Computed values

Calculations on Au<sub>3</sub>GaSn (space group #11) with r²SCAN yield a 400–700 nm absorption cross section per volume of a sphere in water in the small-particle limit of 15 μm²/μm³ and a 700–1350 nm absorption cross section per volume of a sphere in water in the small-particle limit of 3.1 μm²/μm³.

With r²SCAN, we obtain for Ni<sub>2</sub>PdZn<sub>4</sub> (space group #139) a 400–700 nm absorption cross section per volume of a sphere in water in the small-particle limit of 23 μm²/μm³ and a 700–1350 nm absorption cross section per volume of a sphere in water in the small-particle limit of 4.5 μm²/μm³.

Calculations on C<sub>7</sub>H<sub>16</sub>N<sub>6</sub>O<sub>3</sub> (space group #2) with r²SCAN+rVV10 shifted to the HSE06 gap yield a n<sub>∞</sub> of 1.72, an optical permittivity ε<sub>opt</sub> of 2.96, a refractive index at 589 nm of 1.76, a Δn (long-wavelength limit) of 0.383, a Δn(589 nm) of 0.447 and a constringence of 21.

With r²SCAN shifted to the HSE06 gap, we obtain for SrLa5F17 (space group P1) a n<sub>∞</sub> of 1.58, an optical permittivity ε<sub>opt</sub> of 2.49, a refractive index at 589 nm of 1.59, a Δn (long-wavelength limit) of 0.008, a Δn(589 nm) of 0.008 and a constringence of 93.